Calculated properties

Task: estimate the r2SCAN result for BaPd3P2 (C2/m).
Answer: real part ε_1 of the complex permittivity for 633 nm light -2.5 and imaginary relative permittivity (2nk) at 633 nm 10

Task: estimate the r2SCAN result for NiCuAu (Cmcm).
Answer: real part ε_1 of the complex permittivity for 633 nm light -7.9 and imaginary relative permittivity (2nk) at 633 nm 19

Task: estimate the r2SCAN result for Y2Mg3Ag4 (P-3m1).
Answer: real part ε_1 of the complex permittivity for 633 nm light -9.8 and imaginary relative permittivity (2nk) at 633 nm 10

Q: What does r2SCAN give for Pd2PtAg (R-3m)?
A: The real part ε_1 of the complex permittivity for 633 nm light is -13 and the imaginary relative permittivity (2nk) at 633 nm is 18.

Task: estimate the r2SCAN result for BaInAl (Pnma).
Answer: real part ε_1 of the complex permittivity for 633 nm light 4.4 and imaginary relative permittivity (2nk) at 633 nm 30

Task: estimate the r2SCAN+rVV10 result for USbSe (P4/nmm).
Answer: real part ε_1 of the complex permittivity for 633 nm light 2.6 and imaginary relative permittivity (2nk) at 633 nm 5.4

Q: What does r2SCAN give for Sr2CaZn6 (P6/mmm)?
A: The real part ε_1 of the complex permittivity for 633 nm light is -13 and the imaginary relative permittivity (2nk) at 633 nm is 6.2.

Q: What does r2SCAN give for CaMg2Ni2 (I4/mmm)?
A: The real part ε_1 of the complex permittivity for 633 nm light is -8.4 and the imaginary relative permittivity (2nk) at 633 nm is 20.

Task: estimate the r2SCAN result for Nb2V4W5 (P-1).
Answer: real part ε_1 of the complex permittivity for 633 nm light -2.1 and imaginary relative permittivity (2nk) at 633 nm 25

Task: estimate the r2SCAN result for Mg3Si2 (P4/mbm).
Answer: real part ε_1 of the complex permittivity for 633 nm light 11 and imaginary relative permittivity (2nk) at 633 nm 25

Task: estimate the r2SCAN result for Mg2Al3Si2 (C2/m).
Answer: real part ε_1 of the complex permittivity for 633 nm light -20 and imaginary relative permittivity (2nk) at 633 nm 38

Task: estimate the r2SCAN result for Ca6Al2N (I4/mmm).
Answer: real part ε_1 of the complex permittivity for 633 nm light 1.4 and imaginary relative permittivity (2nk) at 633 nm 17